Calculated properties

Mg2 O8 Sb2 Sr1 [R-3, no. 148]
functional: PBEsol
lowest optical phonon at the zone centre (negative if imaginary): -84.32 cm⁻¹
mean electronic relative permittivity: 3.832
long-wavelength refractive index (mean over directions): 1.958
birefringence (extraordinary less ordinary index): -0.029

MoS3 [Imma]
functional: HISS
lowest optical phonon at the zone centre (negative if imaginary): -248.7 cm⁻¹